Computed values

At the rSCAN level, rhombohedral AlScBi₂O₆ (space group R3) shows a volume per atom of 12.3 A^3/atom.
At the HSE06 level, tetragonal AgLaOSe (space group P4/nmm) shows a calculated lowest direct band-gap energy E_dir of 2.181 eV.
According to r²SCAN, tetragonal In₂ScYN₄ (space group P4̄2m) has a directionally averaged hole effective mass (harmonic mean) of 1.016 m0, a maximum phonon frequency at Γ (simulation cell) of 614.0 cm^-1 and a formation energy referenced to the P4̄3m phases of YSc₃N₄ and YIn₃N₄ of -0.753 meV atom⁻¹.
At the HSE06+D3(BJ) level, trigonal Sn₃Ti₂S₄Se₆ (space group P3m1) shows a volume per atom of 22.0 A^3/atom.